Calculated properties

Formula  Space group  Method  Result
Rb3NbF8  No. 186  r²SCAN  energy above the convex hull 0.0 meV atom⁻¹; crystal binding energy relative to isolated atoms 4.62 eV atom⁻¹; density 4.02 g/cm3
Cs2RbTlI4  No. 10  HSE06  calculated Eg (direct) 4.32 eV; calculated Eg (with SOC) 3.85 eV; calculated Eg^dir (with SOC) 3.91 eV